Simulation summary

LDA on r2SCAN+rVV10 geometries gives a free-standing (011) film of 3 cation layers cut from non-polar orthorhombic (Pbcn) HfO2 (indexed on a 4.9 × 5.7 × 5.2 Å cell, bare) (remark: not checked against measurements; the film left that phase as it relaxed, and what it became depends on the search) a slab energy in excess of the bulk crystal divided by the total area of both surfaces of 1.652 J/m², a relative energy ΔE referenced to monoclinic P21/c bulk of 1485.7 meV per cation and an unsigned vacuum potential jump ΔV_vac between opposite faces of 0.00 eV.
r2SCAN+rVV10 gives an isolated slab with 6 metal-atom layers built from bulk ferroelectric Pca21 ZrO₂ in the (001) orientation (1×2 slab, polar c axis, OH⁻ and H⁺ adsorbed on the positive and negative faces respectively, 3 of each per 53 Å² cell) (remark: not checked against measurements; includes the effect of the field from its faces' net charge) a surface excess energy per unit area relative to the parent crystal and gaseous H₂O at 0 K, averaged over both sides of 0.952 J/m² and a ΔE vs. bulk m-phase (P21/c) and free H₂O at 0 K of 299.1 meV per cation.
PBEsol on r2SCAN+rVV10 geometries gives an isolated slab with 8 metal-atom layers built from bulk ferroelectric Pca21 Hf₀.₅Zr₀.₅O₂ in the (101) orientation (polar axis [001], Hf planes alternating with Zr planes, NH-for-O substitution at a coverage of 1 per 37 Å² on each surface) (remark: not checked against measurements; includes the effect of the field from its faces' net charge) a surface excess energy per unit area, averaged over the top and bottom surfaces and referenced to the crystal and free NH₃ and H₂O at 0 K of 2.206 J/m², an E_form referenced to monoclinic P21/c bulk and free molecular NH₃ and H₂O at 0 K of 688.5 meV per cation and a surface functionalization energy per O replaced by NH (from the bare film, reactant NH₃, byproduct H₂O, negative if downhill) of 0.859 eV.